Simulation summary

formula & case & method & mean length of its Hf-O bonds to the surface (before the kick) [Å] & length of its Hf-F bond to the surface (before the kick) [Å] & mean length of its F-Hf bonds to the surface (before the kick) [Å] & mean Hf-F bond length within the group (before the kick) [Å] & total Bader charge of the group (before the kick) [e] & Bader charge of the kicked Hf (before the kick) [e] \\
\hline
rearranged form of fluorinated monoclinic HfO2(-111), with F, then modified (O replaced by 2 F: 1.5 per nm²) & recoil ejection of HfF5 from the surface, HfF$_{5}$ (bridging ligands included) kicked normal to and out of the surface, 2 Hf-O, 1 Hf-F and 5 F-Hf bonds to the surface, Hf lying 3.77 Å below the top atom, 1.31 nm² lateral cell, 0 K & DFT (r2SCAN) & 2.20 & 2.52 & 2.20 & 2.08 & -0.77 & 2.77 \\